First-principles data

formula, case, method, result
RhCo, "(110) surface slab, parent-cubic {100} orientation, thickness of about 9 Å, with replacement of the outermost cobalt by niobium", HSE06, mean density of states in a window of roughly ±0.2 eV centred on E_F 0.478 states/eV per atom; spin polarization near E_F -5.60 %; largest local magnetic moment (spin contribution) 2.290 μ_B
CrB-type LaGa, -, HSE06, mean density of states in a window of roughly ±0.2 eV centred on E_F 0.583 states/eV per atom; average band velocity magnitude at E_F 2.595 10⁵ m/s